Computed values

DFT (r2SCAN) predicts that P-doped β-Ga₂O₃ (C2/m, 1.67% of Ga sites substituted, 6.3×10²⁰ cm⁻³) (ordered array of neutral impurities, 4 nearest-neighbor O, pure host's r2SCAN lattice, local symmetry C_s, spin-orbit coupling neglected) (remark: not checked against measurements) has a Fermi energy measured from the bottom of the conduction band in the dopant-free host with as many added electrons and a uniform neutralizing background of 1.216 eV.

LAK on r²SCAN geometries predicts that InAlP₂ in the P-4m2 structure with 6.25% substitution of In by Si (6.8×10²⁰ cm⁻³) (ordered alloy phase, periodic dopants in the neutral charge state, undoped r2SCAN lattice vectors, spin-orbit effects omitted) (remark: not checked against measurements; the sampled k-points may miss some valleys) has a Fermi level relative to the conduction band minimum of 0.206 eV.